Computed values

compound, case, functional, remark, ¹⁷O quadrupolar coupling constant C_Q [MHz]
a-In-Zn-O (cation ratio In:Zn = 1:5), "O atom (bonded to 1 In and 3 Zn; 3.09 Å from the defect) at an O vacancy holding two H (charge +2; as one H on metal and a hydroxyl; the missing O was bonded to 4 Zn; nearest metals Zn at 1.7 Å, Zn at 2.0 Å, Zn at 2.2 Å, Zn at 2.6 Å and In at 3.1 Å)", HSE06 on r2SCAN geometries, such values missed their lab check; a learned potential made the glass; includes a lasting rearrangement of the glass, 2.61